DFT results

formula & symmetry & system & method & remark & result \\
\hline
amorphous In-Zn-O with In:Zn = 1:3 & - & In atom (bonded to 5 O; 3.69 Å from the defect) at an O vacancy (charge 0; the missing O was bonded to 1 In and 3 Zn; nearest metals Zn at 1.7 Å, In at 1.9 Å, Zn at 2.1 Å, Zn at 2.4 Å and Zn at 3.2 Å) & r²SCAN & not checked against measurements; a learned potential made the glass; it may ionize in a larger cell; with the core hole its sign may differ & initial-state contribution to the In 1s binding energy shift from the average over In atoms in the defect-free film -0.17 eV; defect-induced initial-state shift in the In 1s binding energy of the same atom 0.11 eV \\
Mo & Im-3m & Br trapped at a vacancy & r²SCAN & not checked against measurements; the small cell strains the interstitial, raising its energy & common logarithm of the vacancy content per matrix atom that puts half of the Br in Br–vacancy complexes at 100 °C -111.4; common logarithm of the vacancy content per matrix atom that puts half of the Br in Br–vacancy complexes at 400 °C -61.8; common logarithm of the vacancy content per matrix atom that puts half of the Br in Br–vacancy complexes at 800 °C -38.8 \\